C14 Laves phase TaCo2: calculated and measured properties

Lattice constant c. In the lab it is 7.827 Å (α, MgZn2 type, X-ray diffraction) and 7.835 Å (C14). Calculations give 7.707 Å with r²SCAN, 7.659 Å with PBEsol and 7.742 Å with PBE.

Lattice constant a. In the lab it is 4.797 Å (α, MgZn2 type, X-ray diffraction) and 4.838 Å (C14). Calculations give 4.711 Å with r²SCAN, 4.694 Å with PBEsol and 4.765 Å with PBE.